Calculated properties

Formula & Space group & System & Functional & Remark & Result \\
\hline
α-cristobalite SiO$_{2}$(101) slab with single (Q3) silanols at a coverage of 4.9 nm⁻² & - & V atom (in C6H14O3V; bonded to 3 O, and to O of the surface) of the adsorbed product of the step O-H* + VO(OiPr)3 → O-VO(OiPr)2* + iPrOH, at a coverage of 0.61/nm² & HSE06 ΔSCF on r²SCAN+rVV10 geometries & its lab check passed, but had no case like this; its calibration, in a metal, may not carry over; the product may have lower forms; less sure for a transition metal in a compound & V 2p3/2 core-electron binding energy (CEBE) from the adsorbate-free substrate's vacuum level on a scale anchored to one measured line 523.23 eV \\
amorphous InGaZnO$_{4}$ with a low mass density of 4.75 g cm⁻³ & - & H atom (neighbours Ga at 1.62 Å (which has 3 O), Zn at 1.88 Å (3 O); nearest O at 2.55 and 2.59 Å) at an O vacancy holding two H (charge 0; as two H on metals; the missing O was bonded to 2 In, 1 Ga and 1 Zn; nearest metals In at 2.0 Å, Ga at 2.3 Å, In at 2.5 Å, Zn at 2.5 Å and Zn at 3.4 Å) & r2SCAN & such values missed their lab check, which had only other elements; a learned potential made the glass & ²H C_Q 0.067 MHz; η$_{Q}$ 0.19 \\
bare (110) face of molybdenum & - & HfCl4 adsorbed on a full inhibitor layer of ethanol (bound by EtOH → C2H5O* + ½ H2; 5.9 per nm²), less one molecule per cell,, 1.54 nm² surface unit cell, gas-phase pressure of 10 Pa & transition-state theory on rev-vdW-DF2//r²SCAN+rVV10 & not checked against measurements; it binds more strongly between the inhibitors; its electronic state is in doubt; rates may be too high at low temperature; the reference layer relaxed to a lower form; with estimated vibrations & base-10 logarithm of the equilibrium fractional coverage of the intact adsorbate at 250 °C, without reactions -10.3 \\
amorphous HfO2 with 6.7 OH per nm² & - & reaction O-[C6H11]* + Hf(NMe2)4 → O-Hf(NMe2)3* + [C6H11]NMe2 (Hf(NMe2)4 = tetrakis(dimethylamido)hafnium) at a full inhibitor layer of 3-hexyne (bound by hexyne + H* → C6H11*; 2.5 per nm²), less one molecule per cell,, 1.19 nm² cell, gas at 10 Pa & transition-state theory on r²SCAN+rVV10 & not checked against measurements; an unconfirmed saddle; one patch of a glass that a learned potential made; with estimated vibrations & log10 of the prefactor of the reaction from the adsorbed state in s⁻¹ at 250 °C 8.1; base-10 logarithm of the unimolecular rate constant from the adsorbed state in s⁻¹ at 250 °C -2.4 \\
Heusler LiPd2Ge & Fm-3m & r2SCAN structure & HSE06 + Boltzmann transport with a constant mean free path & not checked against measurements; the lattice has imaginary phonons at 295 K in one or more functionals & transverse orbital magnetoresistance ratio averaged over three axes for field times mean free path of 100 T nm 0.51 %; transverse orbital magnetoresistance ratio averaged over three axes for field times mean free path of 1000 T nm 18 %; longitudinal orbital MR ratio [ρ(B) − ρ(0)]/ρ(0) at Bℓ = 100 T nm, three-axis mean 0.10 %; longitudinal orbital MR ratio [ρ(B) − ρ(0)]/ρ(0) at Bℓ = 1000 T nm, three-axis mean 3.8 % \\
Si(100)-(2×1) slab fully Cl-capped at the dimers, one Cl per dimer atom & - & etch step (*Ge)2(*GeCl)SiCl + HCl(g) → (*Ge)2SiCl2 + *GeHCl (HCl breaking the Si-Ge dimer bond; Ge in place of three of the site's Si neighbours), 1.18 nm² supercell & HSE06-D3(BJ)//r²SCAN+rVV10 & not checked against measurements & adsorption energy before reaction (negative if bound) -0.20 eV; E(product) − E(separated reactants) 0.06 eV \\
the gas-phase dissociative electron attachment e⁻ + P2H4 → PH2⁻ + PH2 & - & parent molecule: diphosphane & B2GP-PLYP-D3(BJ)//ωB97X-D3(BJ) & not checked against measurements & thermodynamic energy threshold E$_{thr}$ at 0 K 1.23 eV \\
the gas-phase ligand exchange InF3 + Al(CH3)2Cl → InClF2 + Al(CH3)2F & - & - & PBE0-D3(BJ)//ωB97X-D3(BJ) & not checked against measurements & ΔH$_{r}$(T = 298 K) -82.7 kJ/mol \\
TiN (100), bare & - & reaction [C2H5O]* + Ru(dmbd)(CO)3 → [C2H5O]Ru(dmbd)(CO)2* + CO (Ru(dmbd)(CO)3 = tricarbonyl(2,3-dimethylbutadiene)ruthenium) at a full inhibitor layer of ethanol (bound by EtOH → C2H5O* + ½ H2; 6.7 per nm²), 1.78 nm² surface unit cell, gas-phase pressure of 10 Pa & transition-state theory on r²SCAN+rVV10 & not checked against measurements; from a constrained structure, not a true saddle; the final products' energy is unknown; with estimated vibrations & log10 of the site-normalised net rate (s⁻¹) at 150 °C, parallel reactions not considered -61.8; log10 of the site-normalised net rate (s⁻¹) at 250 °C, parallel reactions not considered -50.7; log10 of the site-normalised net rate (s⁻¹) at 350 °C, parallel reactions not considered -43.1 \\
bare (111) face of copper & - & reaction HfCp(NMe2)3 → C11H22HfN3* + H* (by C-H scission; HfCp(NMe2)3 = (cyclopentadienyl)tris(dimethylamido)hafnium), 0.88 nm² surface unit cell, gas-phase pressure of 10 Pa & transition-state theory on r²SCAN+rVV10 & this method missed its lab check on sticking probabilities; assumes that the H is carried off; crowded by its periodic images & log10 of the site-normalised net rate (s⁻¹) at 150 °C, parallel reactions not considered 4.1; log10 of the site-normalised net rate (s⁻¹) at 250 °C, parallel reactions not considered 3.9; log10 of the site-normalised net rate (s⁻¹) at 350 °C, parallel reactions not considered 3.3; log10 of the site-normalised net rate (s⁻¹) at 450 °C, parallel reactions not considered 2.6 \\
Li–Re pair (neutral atoms, isolated) & - & lowest-lying state found, unrestricted orbitals & scalar-relativistic CCSD(T) & unlike r2SCAN's & net unpaired electron count at an internuclear distance of 0.3 Å 2; net unpaired electron count at an internuclear distance of 0.35 Å 2; net unpaired electron count at an internuclear distance of 0.4 Å 2; net unpaired electron count at an internuclear distance of 0.45 Å 2; net unpaired electron count at an internuclear distance of 0.7 Å 2; net unpaired electron count at an internuclear distance of 0.8 Å 2 \\
H loss from cyclo[CH$_{2}$CH$_{2}$CH$_{2}$CH$_{2}$CH$_{2}$]* to the surface, giving cyclo[CH$_{2}$CH$_{2}$CH$_{2}$CH$_{2}$CH]* + H*, on Ru(10$\bar{1}$5) & - & - & RPBE//rev-vdW-DF2 & - & transition-state level on the energy profile, with the gas-phase reactant as zero 0.64 eV \\
Pd$_{4}$La$_{3}$ & R$\bar{3}$ & crystal structure from r2SCAN & PBEsol + Boltzmann transport with a constant relaxation time & the same calculation in r2SCAN missed its lab check on Hall coefficients for a constant mean free path; the mean Hall coefficient's sign depends on the scattering that is assumed; so anisotropic that a polycrystal's value can lie far from the mean & ordinary Hall coefficient for B ∥ a and ω$_{cτ}$ ≪ 1 at 295 K (R$_{H}$ < 0 for electrons) 1.02 ×10⁻¹⁰ m³/C; ordinary weak-field Hall coefficient at 295 K with the field along the c axis (negative for electron-like carriers) 6.85 ×10⁻¹⁰ m³/C; orientationally averaged weak-field ordinary Hall coefficient at 295 K 2.96 ×10⁻¹⁰ m³/C \\
O-vacancy defect in an a-In-Ga-O film composition of In:Ga = 1:5 (atomic) & - & 180-atom model no. 5 & HSE06 + transition-state theory with r²SCAN prefactors & a learned potential made the glass; not checked against measurements & log10 of the defect diffusion coefficient in cm²/s at 100 °C, with the Fermi level at the CBM and trapping at charge 0 -26.3; log10 of the defect diffusion coefficient in cm²/s at 200 °C, with the Fermi level at the CBM and trapping at charge 0 -20.7; log10 of the defect diffusion coefficient in cm²/s at 300 °C, with the Fermi level at the CBM and trapping at charge 0 -17.1; log10 of the defect diffusion coefficient in cm²/s at 400 °C, with the Fermi level at the CBM and trapping at charge 0 -14.6 \\
amorphous Al$_{2}$O$_{3}$ with 7.2 OH/nm² & - & reaction [C2H5O]* + Mo(cht)(CO)3 → [C2H5O]Mo(cht)(CO)2* + CO (Mo(cht)(CO)3 = tricarbonyl(cycloheptatriene)molybdenum) at a full inhibitor layer of ethanol (bound by EtOH + OH* → C2H5O* + H2O; 5.4 per nm²), 1.11 nm² surface unit cell, gas-phase pressure of 10 Pa & transition-state theory on optB88-vdW//r²SCAN+rVV10 & not checked against measurements; a spectator ligand has slipped on or left its metal; an unconfirmed saddle; one patch of a glass that a learned potential made; the separated products may be too high; the slab has a lower form; with estimated vibrations & log10 of the site-normalised net rate (s⁻¹) at 150 °C, parallel reactions not considered -22.3; log10 of the site-normalised net rate (s⁻¹) at 250 °C, parallel reactions not considered -18.5; log10 of the site-normalised net rate (s⁻¹) at 350 °C, parallel reactions not considered -15.9 \\
non-polar Pbcn phase of HfO$_{2}$ with 6.25% of the cations replaced by La and 6.25% by Nb & - & fully relaxed Hf$_{28}$La$_{2}$Nb$_{2}$O$_{64}$ supercell, one special quasi-random structure & r²SCAN+rVV10 & - & crystal volume per cation-sublattice site 36.57 Å³ \\
clean Si$_{0.5}$Ge$_{0.5}$(001)-(2×1) surface, pseudomorphically strained to Si (−2.0% strain) & - & reaction SiH4(g) → SiH3* + H* (dissociative adsorption) at the two atoms of one dimer (bare Ge and bare Ge), 2.36 nm² supercell & rev-vdW-DF2//r²SCAN+rVV10 & not checked against measurements; one random arrangement of the alloy & adsorption energy before reaction (negative if bound) -0.27 eV; energy of the product relative to the separated reactants -1.16 eV \\
In$_{3}$Ni$_{2}$ & P$\bar{3}$m1 & crystal structure from r2SCAN & PBEsol + Boltzmann transport with a constant mean free path & the same calculation in r2SCAN missed its lab check & apparent carrier concentration from the magnitude of the mean Hall coefficient at 295 K 2.97 ×10²² cm⁻³; Hall mobility per nm of mean free path at 295 K 1.48 cm² V⁻¹ s⁻¹ \\
β-Si$_{3}$N$_{4}$ & P6$_{3}$/m & gallium on the silicon site, lowest-energy configuration for each charge state & HSE06 & not checked against measurements & minimum principal component of the elastic dipole tensor, charge state -1, Fermi level at the valence band maximum (positive for expansion) 8.7 eV; second-largest principal value of the elastic dipole tensor P$_{ij}$ at q = -1 with the Fermi level at the valence band edge (positive sign for expansion) 11.4 eV; largest principal value of the elastic dipole tensor in charge state -1 with the Fermi level at the VBM (positive for lattice expansion) 12.3 eV \\
the transition state of the gas-phase silylation TiBr4 + SiH4 → Ti(SiH3)Br3 + HBr & - & singlet path & ωB97X-D3(BJ) & - & absolute value of the imaginary frequency 382 cm^-1; d(Ti–H) of the additional bond between the reactants 2.16 angstrom; Ti-H Mayer bond order (extra bond between the reactants) 0.12; Hirshfeld fragment charge (first reactant) -0.05 e \\